Simulation summary

CaY$_{7}$Ag$_{2}$GeSi$_{6}$As$_{3}$ (10$\bar{1}$) (space group Cm, #8)
functional: r²SCAN
E$_{surf}$: 1.06 J m⁻²

monoclinic gadolinium sesquioxide (40$\bar{1}$) (space group C2/m, #12)
functional: r²SCAN
E$_{surf}$: 1.09 J m⁻²

Ba16OsW7O40 (space group Cm), (001) surface
functional: r²SCAN
E$_{surf}$: 0.47 J m⁻²

Zr$_{2}$Be$_{17}$ (01$\bar{1}$1) (space group R$\bar{3}$m, #166)
functional: r2SCAN+rVV10
E$_{surf}$: 2.87 J m⁻²

InAl$_{2}$N$_{3}$ (010) (space group Cmc2$_{1}$, #36)
functional: r²SCAN
E$_{surf}$: 2.02 J m⁻²

Hf$_{2}$TaSi$_{2}$ (310) (space group P4/mbm, #127)
functional: r²SCAN
E$_{surf}$: 2.61 J m⁻²

HfPdGe (311) (space group F$\bar{4}$3m, #216)
functional: r²SCAN
remark: may be polar
E$_{surf}$: 2.03 J m⁻²

alpha-copper dinitrate (011)
functional: r2SCAN+U
remark: may be polar
E$_{surf}$: 0.28 J m⁻²

RuTa$_{4}$N$_{3}$ (20$\bar{2}$1) (space group P$\bar{6}$m2, #187)
functional: r²SCAN
E$_{surf}$: 2.75 J m⁻²

Be$_{2}$Sn$_{3}$Se$_{3}$S$_{3}$Br$_{4}$ (102) (space group P2/m, #10)
functional: r²SCAN
E$_{surf}$: 0.12 J m⁻²

Hf$_{2}$TiO$_{6}$ (100) (space group Pbca, #61)
functional: r²SCAN
E$_{surf}$: 1.41 J m⁻²

Ca$_{2}$HfSiO$_{6}$ (012) (space group P2$_{1}$/c, #14)
functional: r²SCAN
E$_{surf}$: 1.48 J m⁻²

half-Heusler LiGaSn (space group F-43m), (210) surface
functional: r²SCAN
E$_{surf}$: 0.83 J m⁻²

SrZnPF (102) (space group P4/nmm, #129)
functional: r²SCAN
E$_{surf}$: 0.60 J m⁻²

AgZn$_{2}$BSe$_{4}$ (001) (space group I$\bar{4}$2m, #121)
functional: r²SCAN
E$_{surf}$: 0.52 J m⁻²

MgMnTa$_{4}$O$_{12}$ (100) (space group Cmmm, #65)
functional: r²SCAN
E$_{surf}$: 1.02 J m⁻²

Cu$_{2}$InBS$_{4}$ (110) (space group I$\bar{4}$, #82)
functional: r²SCAN
E$_{surf}$: 0.86 J m⁻²

KW$_{3}$Te$_{3}$ (11$\bar{2}$0) (space group P6$_{3}$/m, #176)
functional: r2SCAN+rVV10
E$_{surf}$: 0.34 J m⁻²

NiPt (space group P3m1), (0001) surface
functional: r²SCAN
E$_{surf}$: 1.09 J m⁻²

Sb2TeSe3 (space group P1), (100) surface
functional: r2SCAN+rVV10
E$_{surf}$: 0.14 J m⁻²

LaPt$_{2}$Al (11$\bar{2}$4) (space group P6$_{3}$/mmc, #194)
functional: r²SCAN
E$_{surf}$: 1.28 J m⁻²

CsRu$_{2}$Ir$_{2}$Ga$_{2}$As$_{2}$ (001) (space group P$\bar{4}$m2, #115)
functional: r²SCAN
E$_{surf}$: 0.33 J m⁻²

Zn$_{9}$C$_{8}$H$_{12}$Cl$_{18}$ (001) (space group C2, #5)
functional: r²SCAN
E$_{surf}$: 0.01 J m⁻²

Ti$_{5}$NbN$_{4}$ (130) (space group Pmmm, #47)
functional: r²SCAN
E$_{surf}$: 1.79 J m⁻²

Ba$_{2}$BiNbO$_{6}$ (221) (space group Cmc2$_{1}$, #36)
functional: r²SCAN
E$_{surf}$: 0.50 J m⁻²

CsHfTe$_{2}$ (0001) (space group R$\bar{3}$m, #166)
functional: r2SCAN+rVV10
E$_{surf}$: 0.41 J m⁻²

TaNb$_{2}$MoIr$_{2}$Pt$_{6}$ (001) (space group Pmm2, #25)
functional: r²SCAN
E$_{surf}$: 2.30 J m⁻²

Lu21In6HfN28 (space group R-3), (01-12) surface
functional: r²SCAN
E$_{surf}$: 1.75 J m⁻²

Ru7Cu (space group P-3m1), (0001) surface
functional: r²SCAN
E$_{surf}$: 1.59 J m⁻²

Zn$_{2}$Ti$_{3}$Ta$_{2}$O$_{13}$ (010) (space group P$\bar{1}$, #2)
functional: r²SCAN
E$_{surf}$: 1.09 J m⁻²

Ir$_{8}$As$_{8}$Te$_{3}$Se$_{5}$ (001) (space group P1, #1)
functional: r2SCAN+rVV10
E$_{surf}$: 1.02 J m⁻²

AuNNi3(0 1 1) surface (space group Cmcm), no spin
functional: r²SCAN
E$_{surf}$: 1.42 J m⁻²